DFT results

Within HSE06, Al2C2MoNb3 (space group P3m1) is found to have a DOS near E_F (about ±0.4 eV) of 0.297 states/eV per atom. Nb substituting for Si in tetragonal SiS2 (space group I-42d) (1 in 8) was studied in r2SCAN+rVV10, where its net μ_spin per cell equals 1 μB and its maximum spin magnetic moment on a single atom equals 0.599 μB. Within SCAN+rVV10, the (110) surface of HfMgPt2Sb2 (space group I-42d) (4.5 Å film) is found to have an electron affinity (EA) of 4.1 eV. A neutral vacancy on the Ge sublattice (site 5 of 5) in Ge11Sn (space group C222) (24-atom cell) was studied in WC, where its DOS near E_F (about ±0.4 eV) equals 0.232 states/eV per atom.